β-carborundum, Mg replacing C, charge q = 0, off-site relaxation of Mg, quasi-interstitial beside the vacant site by PBEsol (partly with r²SCAN force constants) + T-matrix and Boltzmann transport (remark: the same calculation in r2SCAN missed its lab check; may not be converged in the phonon mesh; from a small supercell, whose images affect the defect strongly) => lattice thermal conductivity at 300 K (1e17 defects/cm³) 478 W/(m K), lattice thermal conductivity at 300 K (1e18 defects/cm³) 445 W/(m K), lattice thermal conductivity at 300 K (1e19 defects/cm³) 319 W/(m K), lattice thermal conductivity at 300 K (1e20 defects/cm³) 148 W/(m K)
elementary step SiH3CH3* → CH3* + SiH3* on the Si-terminated C54-TiSi2(111) slab bearing 10.3 Cl per nm², in-plane cell area 1.36 nm² by rev-vdW-DF2 (remark: this method missed its lab check on clean surfaces' barriers; the layer has a lower arrangement that the search missed; the barrier may be too high, as the path starts above the reactants' lowest state; the surface itself rearranges; counts from the reactant's rearranged layer; the top may be too high, as its layer is in a higher form than the reactant's; may include a further rebuilding of the surface; it binds differently on the clean surface) => energy of the transition state less that on the clean surface, both relative to the gas 2.10 eV
OH-terminated amorphous Ta2O5 (4.7 OH nm⁻²), Ta atom (in C8H19N2Ta; bonded to 2 N, and to 2 O of the surface) of the adsorbed product of the step O-H* + O-Ta(NtBu)(NEt2)2* → (O)2Ta(NtBu)(NEt2)* + HNEt2 (earlier: Ta(NtBu)(NEt2)3 binds at O-H and loses NEt2 as HNEt2), surface coverage 0.79 nm⁻² by r²SCAN ΔSCF on r²SCAN+rVV10 geometries (remark: not checked against measurements; one small patch, and a learned potential made the glass; the surface is metastable, as it has a lower form; the product may have lower forms; less sure for a transition metal in a compound) => core-level Ta 4f7/2 binding-energy shift (relative to Ta bonded to 4 N in gaseous Ta(NtBu)(NEt2)3) 0.14 eV, initial-state part of the Ta 4f7/2 shift (relative to Ta bonded to 4 N in gaseous Ta(NtBu)(NEt2)3) 0.85 eV, final-state (screening) part of the Ta 4f7/2 shift (relative to Ta bonded to 4 N in gaseous Ta(NtBu)(NEt2)3) -0.71 eV
aluminium nitride (AlN) (space group F-43m), tensile loading in the [111] direction, uniaxial stress state by r2SCAN => lowest phonon frequency (over a small supercell's wavevectors without the translations, negative if imaginary, at 12.5% tensile strain) 6.94 THz